DFT results

Formula, Symmetry, System, Theory, Remark, Result, experiment
Al4CuRu, P4/nmm, -, PW91, -, density of states within about 0.4 eV of the Fermi level 0.426 states/eV per atom, -
SnCuAg2, P3m1, P = 4 GPa, DFT-LDA, doubtful, density of states within about 0.4 eV of the Fermi level 0.310 states/eV per atom, -
hexagonal CuSe, -, "+2.4% strain along [0001], no Poisson relaxation", GGA-PBEsol, -, "density of states within about 0.4 eV of the Fermi level 0.328 states/eV per atom; energy relative to the unstrained cell 4.491 meV/atom; uniaxial stress, positive in tension 3.083 GPa", -
Cu2TiHfGe2, Cmcm, -, revPBE, -, density of states within about 0.4 eV of the Fermi level 0.369 states/eV per atom, -
Ta3C2Si, P63/mmc, -1.5% biaxial (0001) strain at constant perpendicular cell length, r²SCAN, -, "density of states within about 0.4 eV of the Fermi level 0.418 states/eV per atom; energy relative to the unstrained cell 10.28 meV/atom; mean in-plane stress, positive in tension -9.149 GPa", -
zinc-blende CrSb, F-43m, -, GGA-PBEsol, -, density of states within about 0.4 eV of the Fermi level 0.473 states/eV per atom; spin polarisation near the Fermi level 96.22 %; largest spin moment on one atom 3.132 μB; energy relative to the P63/mmc structure 623.5 meV/atom, "CrSb (P63/mmc): ordered moment 2.7 μB (for Cr, 298 K, neutron diffraction)"
ScMn4Al8, I4/mmm, -, r²SCAN, -, density of states within about 0.4 eV of the Fermi level 0.545 states/eV per atom, -
AgCu4As3S4, Pm, at 4 GPa, r²SCAN, -, density of states within about 0.4 eV of the Fermi level 0.265 states/eV per atom, -
Ta5TiC3N3, Imm2, -, AM05, -, density of states within about 0.4 eV of the Fermi level 0.441 states/eV per atom, -
KFeF3, P4/mmm, +3% shear strain between [001] and [110], GGA-PBEsol, -, density of states within about 0.4 eV of the Fermi level 0.664 states/eV per atom; largest spin moment on one atom 3.516 μB; energy relative to the unstrained cell 0.423 meV/atom; shear stress 0.663 GPa, "unstrained KFeF3 (perovskite, Pm-3m): ordered moment 4.4 μB (for Fe, neutron diffraction)"
NiCdAg3Se4, P-43m, ferromagnetically ordered, LAK, -, density of states within about 0.4 eV of the Fermi level 0.609 states/eV per atom; spin polarisation near the Fermi level -19.61 %; largest spin moment on one atom 1.176 μB, -
Pb9Si7, Cm, lattice fixed to that of Sn9Si7, r²SCAN, -, density of states within about 0.4 eV of the Fermi level 0.435 states/eV per atom, -
Ti3ReS8, Pmm2, -, r2SCAN+D3(BJ), -, density of states within about 0.4 eV of the Fermi level 0.280 states/eV per atom, -
Co8NbAl2Ti, R3m, -, r²SCAN, doubtful, density of states within about 0.4 eV of the Fermi level 0.972 states/eV per atom; spin polarisation near the Fermi level -30.74 %; largest spin moment on one atom 1.681 μB, -
Al3CuNiCo, Cmcm, P = 9 GPa, r2SCAN+rVV10, -, density of states within about 0.4 eV of the Fermi level 0.443 states/eV per atom, -
Al3Ni2Y, P6/mmm, biaxially strained by -3% in the (11-20) plane, GGA-PBEsol, "doubtful: the average over energy may be far from the value at the Fermi level itself, and can even change the other way", density of states within about 0.4 eV of the Fermi level 0.482 states/eV per atom, -